First-principles data

r2SCAN run on AgPdF3 (P2_1/m, monoclinic) finished: average atomic basin volume of silver from Bader analysis = 18.1 Å^3, average atomic basin volume of palladium from Bader analysis = 15.2 Å^3, average atomic basin volume of fluorine from Bader analysis = 12.4 Å^3
r2SCAN run on Zr3Ni2 (P4/mbm, tetragonal) finished: average atomic basin volume of zirconium from Bader analysis = 16.7 Å^3, average atomic basin volume of nickel from Bader analysis = 19.4 Å^3
r2SCAN run on ScV2Ru5B2 (Cmmm) finished: average atomic basin volume of scandium from Bader analysis = 9.7 Å^3, average atomic basin volume of vanadium from Bader analysis = 9.5 Å^3, average atomic basin volume of ruthenium from Bader analysis = 16.4 Å^3, average atomic basin volume of boron from Bader analysis = 7.4 Å^3
r2SCAN+U run on Fe3O2(O2)3 (R-3m, rhombohedral) finished: average atomic basin volume of iron from Bader analysis = 8.0 Å^3, average atomic basin volume of oxygen from Bader analysis = 11.7 Å^3
r2SCAN run on ScZnInGa (Pmmm) finished: average atomic basin volume of scandium from Bader analysis = 11.8 Å^3, average atomic basin volume of zinc from Bader analysis = 18.1 Å^3, average atomic basin volume of indium from Bader analysis = 22.6 Å^3, average atomic basin volume of gallium from Bader analysis = 21.0 Å^3
r2SCAN run on La6TiGe2S14 (P3, trigonal) finished: average atomic basin volume of lanthanum from Bader analysis = 20.8 Å^3, average atomic basin volume of titanium from Bader analysis = 11.1 Å^3, average atomic basin volume of germanium from Bader analysis = 12.1 Å^3, average atomic basin volume of sulfur from Bader analysis = 27.6 Å^3
r2SCAN run on Mg3In4Sn (C2/m, monoclinic) finished: average atomic basin volume of magnesium from Bader analysis = 8.3 Å^3, average atomic basin volume of indium from Bader analysis = 34.8 Å^3, average atomic basin volume of tin from Bader analysis = 37.5 Å^3
r2SCAN+rVV10 run on Cs3GaSe3 (C2/m, monoclinic) finished: average atomic basin volume of cesium from Bader analysis = 40.2 Å^3, average atomic basin volume of gallium from Bader analysis = 14.9 Å^3, average atomic basin volume of selenium from Bader analysis = 42.5 Å^3
r2SCAN run on Sc3NiCu2Al3 (P-62m, hexagonal) finished: average atomic basin volume of scandium from Bader analysis = 11.3 Å^3, average atomic basin volume of nickel from Bader analysis = 25.7 Å^3, average atomic basin volume of copper from Bader analysis = 23.4 Å^3, average atomic basin volume of aluminum from Bader analysis = 13.3 Å^3
r2SCAN+rVV10 run on La5Y3As8 (R-3m, rhombohedral) finished: average atomic basin volume of lanthanum from Bader analysis = 22.4 Å^3, average atomic basin volume of yttrium from Bader analysis = 16.3 Å^3, average atomic basin volume of arsenic from Bader analysis = 34.9 Å^3
r2SCAN run on MnPd6Ga2 (C2/m, monoclinic) finished: average atomic basin volume of manganese from Bader analysis = 10.6 Å^3, average atomic basin volume of palladium from Bader analysis = 16.2 Å^3, average atomic basin volume of gallium from Bader analysis = 12.2 Å^3
r2SCAN+rVV10 run on K2BaSnSb2 (Pmc2_1, orthorhombic) finished: average atomic basin volume of potassium from Bader analysis = 24.7 Å^3, average atomic basin volume of barium from Bader analysis = 30.6 Å^3, average atomic basin volume of tin from Bader analysis = 37.4 Å^3, average atomic basin volume of antimony from Bader analysis = 53.8 Å^3
r2SCAN+U run on Sr3LaCo2Ta2O12 (Pm, monoclinic) finished: average atomic basin volume of strontium from Bader analysis = 15.9 Å^3, average atomic basin volume of lanthanum from Bader analysis = 17.7 Å^3, average atomic basin volume of cobalt from Bader analysis = 8.2 Å^3, average atomic basin volume of tantalum from Bader analysis = 8.7 Å^3, average atomic basin volume of oxygen from Bader analysis = 12.8 Å^3
r2SCAN run on LaNpN3 (Imma, orthorhombic) finished: average atomic basin volume of lanthanum from Bader analysis = 19.2 Å^3, average atomic basin volume of neptunium from Bader analysis = 14.3 Å^3, average atomic basin volume of nitrogen from Bader analysis = 13.5 Å^3
r2SCAN run on WFeP8 (P-31c, trigonal) finished: average atomic basin volume of tungsten from Bader analysis = 14.5 Å^3, average atomic basin volume of iron from Bader analysis = 9.8 Å^3, average atomic basin volume of phosphorus from Bader analysis = 14.9 Å^3
r2SCAN run on SrAgSn3 (I4mm) finished: average atomic basin volume of strontium from Bader analysis = 22.2 Å^3, average atomic basin volume of silver from Bader analysis = 25.4 Å^3, average atomic basin volume of tin from Bader analysis = 31.0 Å^3
r2SCAN run on Ca2MgCrN4 (Pmn2_1, orthorhombic) finished: average atomic basin volume of calcium from Bader analysis = 13.2 Å^3, average atomic basin volume of magnesium from Bader analysis = 5.7 Å^3, average atomic basin volume of chromium from Bader analysis = 7.9 Å^3, average atomic basin volume of nitrogen from Bader analysis = 18.7 Å^3
r2SCAN run on Al(SeO4)F (C2/c, monoclinic) finished: average atomic basin volume of aluminum from Bader analysis = 3.1 Å^3, average atomic basin volume of selenium from Bader analysis = 7.6 Å^3, average atomic basin volume of oxygen from Bader analysis = 15.0 Å^3, average atomic basin volume of fluorine from Bader analysis = 12.7 Å^3
r2SCAN run on Sc2Ir3Ga9 (Cmcm) finished: average atomic basin volume of scandium from Bader analysis = 11.7 Å^3, average atomic basin volume of iridium from Bader analysis = 22.4 Å^3, average atomic basin volume of gallium from Bader analysis = 14.6 Å^3
r2SCAN run on Tm2O2(CN2) (P-3m1, trigonal) finished: average atomic basin volume of thulium from Bader analysis = 12.5 Å^3, average atomic basin volume of carbon from Bader analysis = 7.2 Å^3, average atomic basin volume of oxygen from Bader analysis = 12.8 Å^3, average atomic basin volume of nitrogen from Bader analysis = 17.1 Å^3
r2SCAN+rVV10 run on C30H34 (P-1, triclinic) finished: average atomic basin volume of carbon from Bader analysis = 10.0 Å^3, average atomic basin volume of hydrogen from Bader analysis = 6.9 Å^3
r2SCAN+U run on Cr2PaSbO8 (I-4m2) finished: average atomic basin volume of chromium from Bader analysis = 8.7 Å^3, average atomic basin volume of protactinium from Bader analysis = 14.9 Å^3, average atomic basin volume of antimony from Bader analysis = 13.8 Å^3, average atomic basin volume of oxygen from Bader analysis = 14.3 Å^3
r2SCAN run on SrTa4S8 (C2/m, monoclinic) finished: average atomic basin volume of strontium from Bader analysis = 21.0 Å^3, average atomic basin volume of tantalum from Bader analysis = 12.7 Å^3, average atomic basin volume of sulfur from Bader analysis = 27.5 Å^3
r2SCAN run on MgTi5Mn4 (P4/mmm, tetragonal) finished: average atomic basin volume of magnesium from Bader analysis = 9.7 Å^3, average atomic basin volume of titanium from Bader analysis = 12.1 Å^3, average atomic basin volume of manganese from Bader analysis = 18.4 Å^3